Computed values

Task: estimate the rev-vdW-DF2 result for HCl* → Cl* + H* on Cl-precovered Mo(110) (8.0 Cl atoms/nm²) (supercell area of 1.12 nm²) (remark: this method missed its lab check on clean surfaces' barriers; the layer rearranges into a higher form than its reference, and a lower one may exist; the saddle is mainly another motion than the bond's breaking).
Answer: reaction barrier measured from the adsorbed reactant 0.40 eV and Ea,rev (from separately adsorbed products) 1.78 eV

Q: What does RPBE//rev-vdW-DF2 give for Ru(PF₃)₃(ads) → Ru(PF₃)₂(ads) + PF₃(ads) on Ru(0001) (remark: an earlier saddle may be higher)?
A: The reaction barrier measured from the adsorbed reactant is 0.57 eV.